crystal	space group	case	theory	remark	result
Y2Si2O7 in the amorphous state	-	reaction Y-O + NH3 → Y-NH2 + H-O of one molecule with one Y-O bond, at one 2.3 Å bond picked as typical, with the attacked Y bonded to 7 O, and the leaving O to 4 Y at angles of 98°, 105° and 125° to the bond	PBE0-D3(BJ) on r2SCAN+rVV10 geometries	barely checked against measurements; a learned potential made the glass; other bonds change too; probably about 0.2 eV too low, to judge by coupled cluster on molecules; the search is unsure in glasses with a metal; the attacked bond doesn't fully break	TS energy (relative to the isolated molecule and bare glass) 2.40 eV; activation energy relative to the molecule's lowest-energy state next to the bond 2.71 eV
amorphous Ga-Zn oxide (Ga:Zn = 5:1)	-	Ga atom (bonded to 5 O; 3.79 Å from the defect) at interstitial H (charge -1; as a hydroxyl; nearest metals Ga at 2.4 Å, Ga at 2.5 Å, Zn at 2.8 Å, Ga at 2.9 Å and Ga at 3.0 Å)	r²SCAN	not checked against measurements; a learned potential made the glass; metals trap two of the electrons; includes a lasting rearrangement of the glass; without the cell's charged background, about 0.2 eV higher per unit of positive charge; with the core hole its sign may differ	Ga 1s BE shift (initial state only) vs. mean Ga BE of the defect-free film -0.24 eV; Ga 1s binding energy shift in the initial-state approximation, relative to the same atom without the defect -0.09 eV
adsorbate-free cubic-phase TaN(100) with structural distortion	-	surface Ta atom (bonded to 5 N, and to I of the adsorbate; 0.5 Å below the adsorbate-free surface's top heavy atom; one of 4 alike) beside intact adsorbed HfI4, coverage 0.65 per nm²	RPBE ΔSCF on r2SCAN+rVV10 geometries	its lab check passed, but had no case like this; the thin slab distorts; the surface is metastable, as it has a lower form; the slab is probably too thin, so it may be 0.4 eV off	tantalum 4f7/2 core-electron binding energy shift (ΔCEBE) from the same level in the substrate -0.22 eV
tetragonal zirconium(IV) silicate	I4_1/amd, tetragonal	Si monovacancy, charge 0, spin 1, about C1 symmetry, nucleus: O with 1 Si at 1.64 Å and 2 Zr at 2.17 to 2.24 Å, 2.65 Å from the atom with the most spin	HSE06	a lower, rearranged state exists; the state is in doubt	¹⁷O hyperfine coupling (Axx + Ayy + Azz)/3 -2.62 MHz; axial component of the ¹⁷O hyperfine tensor, (A∥ − A_iso)/2 -1.95 MHz; nuclear quadrupole coupling constant of ¹⁷O -2.46 MHz; EFG asymmetry parameter η 0.73; atomic spin population (Voronoi partitioning) 0.018 electrons; atomic s spin population ρs (PAW sphere) 0.001 electrons
cubic nickel monoaluminide	Pm-3m, cubic	freestanding (100) thin film (t = 0.72 nm), 5 atomic layers, both faces Al-terminated	r²SCAN	not checked against measurements; magnetic here, unlike the bulk, perhaps spuriously	E − E_bulk per atom (0 K, μ of excess atoms set to that of metallic Al) 0.307 eV/atom
SiHCl3 on clean GaAs(110)	-	coverage 0.74 per nm², intact	ωB97M-V//r2SCAN+rVV10	the same calculation in r2SCAN+rVV10 missed its lab check; at best metastable, as a reacted form is lower in r2SCAN+rVV10	adsorption energy (negative if bound) -0.60 eV
free-standing ZrO2 slab (parent phase: polar orthorhombic Pca21, orientation: (011), cation layers: 8)	-	polar axis c, bare	r2SCAN+rVV10	not checked against measurements; it may have no barrier to the lower form; only metastable	average cation Bader charge in cation layer 7 (counted from the positive polar surface) 2.65 e; average cation Bader charge in cation layer 8 (counted from the positive polar surface) 2.61 e
layered hexagonal phase of Al0.75Sc0.25N containing zinc at 4.17% and silicon at 4.17% of the cation sites, constrained to stay flat	-	stress-free, one quasi-random Al32Sc12Si2Zn2N48 cell	r2SCAN+rVV10	-	mean Bader net atomic charge on aluminum 2.52 e; mean Bader net atomic charge on silicon 3.13 e; mean Bader net atomic charge on scandium 1.88 e; mean Bader net atomic charge on zinc 1.12 e; mean Bader net atomic charge on nitrogen -2.32 e
RP-phase Sr5Ti4O13 co-doped with 1 La at the Sr site and 1 Sc at the Ti site per 2 f.u.	-	lowest arrangement found, stress-free, space group P1, the ideal Ruddlesden-Popper cell's axes a ≤ b	LDA	not checked against measurements; includes local shifts around the defects	avg. Ti polar shift ∥ a 0.006 Å; average b-axis polar displacement of titanium atoms 0.015 Å; site-averaged Ti polar displacement δc 0.012 Å
hexagonal tantalum disilicide	P6_222, hexagonal	S diffusing interstitially, at rest S takes a site of Si and pushes that atom out, in the slowest direction, within the (001) plane	RPBE + harmonic transition-state theory on rescaled r2SCAN geometries and vibrations	not checked against measurements; one saddle of the network is mostly a move of host atoms, with an assumed prefactor; most of the impurity would be trapped at vacancies, so a measured diffusivity would be lower; reaching this path from the most stable site may cost more	log10 of the diffusion coefficient in m²/s at 100 °C -15.5; log10 of the diffusion coefficient in m²/s at 400 °C -11.9; log10 of the diffusion coefficient in m²/s at 800 °C -10.2; activation energy for diffusion from the Arrhenius slope at 400 °C 0.60 eV; log10 of the diffusion pre-exponential factor D0 (m²/s) at 400 °C -7.4
interfacial Cr in the Cu(111)/Ta-TaN(0001) coincidence interface (Ta-terminated TaN, WC structure type)	-	one solute atom per 0.66 nm², matched at 4:3 surface cells, rotated by 30°, TaN strained by -0.6% and -0.6%	PBEsol	the same calculation in r2SCAN missed its lab check; an idealized interface, with no sites tried inside the TaN; the conductor would break within itself first	free-surface minus interface segregation energy per solute atom (Rice-Wang, negative = embrittling), with the solute on the Cu fracture surface 0.36 eV
Si(100)-(2×1), with one H on each dimer atom	-	reaction Si-H* + AlCl3 → Si-Cl* + AlHCl2 (ligand's swap with surface hydrogen), 1.18 nm² cell	r2SCAN+rVV10	not checked against measurements	adsorption energy prior to reaction (negative values indicate binding) -0.75 eV; final-state energy with the by-product desorbed, referenced to the isolated reactants 0.61 eV; energy of the adsorbed products relative to the separated reactants, prior to desorption -0.22 eV; desorption energy E_des of the gaseous product 0.82 eV